Computed values

formula & case & method & remark & result \\
\hline
HfSSe over ZrS$_2$ (Se, Hf and S planes from the bottom up) under AbC AbC-to-AbC BcA sliding & sites lettered from the bottom, anions in capitals, strained to a common lattice & DFT-LDA & not checked against measurements & peak sliding shear stress from the AbC AbC stacking configuration 665 MPa \\
HfSe$_2$-supported SnSSe layer (Se-Sn-S bottom to top) under the AbC AcB → AbC BaC sliding transition & sites lettered from the bottom, anions in capitals, strained to a common lattice & DFT-LDA & not checked against measurements & peak sliding shear stress from the AbC AcB stacking configuration 483 MPa \\
antiparallel bilayer of CdI2-type ZnBr2 on HfSe2 sliding from AbC AcB to AbC BaC stacking & sites lettered from the bottom, anions in capitals, strained to a common lattice & DFT-LDA & not checked against measurements & peak sliding shear stress from the AbC AcB stacking configuration 349 MPa \\
bilayer of SnSSe (S-Sn-Se from the bottom) sliding from AbC AbC to AbC BcA stacking & sites lettered from the bottom, anions in capitals & DFT-LDA & not checked against measurements & peak sliding shear stress from the AbC AbC stacking configuration 649 MPa \\
bilayer of MoSiGeN4 (N-Si-N-Mo-N-Ge-N from the bottom) sliding from AbBcBbA BcCaCcB to AbBcBbA CaAbAaC stacking & sites lettered from the bottom, anions in capitals & DFT-LDA & not checked against measurements & peak interlayer shear stress (out of AbBcBbA CaAbAaC stacking) 576 MPa \\